| compound | space group | system | method | result |
|---|---|---|---|---|
| Ni5MnTe | P4/mmm | - | r2SCAN | formation enthalpy -0.1 eV/atom |
| PuMnPb2O6 | C2/m | - | HSE06 | calculated lowest direct bandgap 2.80 eV |
| PdTi8Si2Sb4 | I-42m | 121Sb Mössbauer effect | r2SCAN | antimony isomer shift referenced to InSb 1.88 mm/s; Sb quadrupole coupling constant -2.82 mm/s; antimony electric field gradient (V_zz) 6.42 ×10²¹ V/m²; electric field gradient asymmetry η at the antimony nucleus 0.89 |
| TcFe2I8 | C2/m | - | r2SCAN+U+rVV10 | ⟨V_Bader⟩(Fe) 15.6 Å^3; ⟨V_Bader⟩(Tc) 16.1 Å^3; ⟨V_Bader⟩(I) 45.1 Å^3 |